Sr3Ga2As4 (C2/c) by G0W0@HSE06 with spin-orbit coupling -> signed inversion gap at the G0W0 level (negative when bands are inverted) 1.89 eV, G₀W₀ margin of the topological class 1.89 eV
GeAs4Te7 (P-3m1, #164) by G0W0@HSE06 with spin-orbit coupling -> signed inversion gap at the G0W0 level (negative when bands are inverted) 0.41 eV, G₀W₀ margin of the topological class 0.41 eV
Be2MgP2 (P-3m1, #164) by G0W0@HSE06 with spin-orbit coupling -> signed inversion gap at the G0W0 level (negative when bands are inverted) 4.06 eV, G₀W₀ margin of the topological class 4.06 eV
Sb2Se2S (R-3m, #166) by G0W0@HSE06 with spin-orbit coupling -> signed inversion gap at the G0W0 level (negative when bands are inverted) 0.37 eV, G₀W₀ margin of the topological class 0.37 eV
GaSb by G0W0@HSE06 with spin-orbit coupling -> signed inversion gap at the G0W0 level (negative when bands are inverted) 0.84 eV, G₀W₀ margin of the topological class 0.84 eV
NaCl-type HfC by G0W0@HSE06 with spin-orbit coupling -> signed inversion gap at the G0W0 level (negative when bands are inverted) -1.73 eV, G₀W₀ margin of the topological class 0.46 eV
chalcopyrite-type SnZnSb2 by G0W0@HSE06 with spin-orbit coupling -> signed inversion gap at the G0W0 level (negative when bands are inverted) 0.39 eV, G₀W₀ margin of the topological class 0.39 eV
SnHgAs2 (I-42d, #122) by G0W0@HSE06 with spin-orbit coupling -> signed inversion gap at the G0W0 level (negative when bands are inverted) -0.63 eV, G₀W₀ margin of the topological class 0.10 eV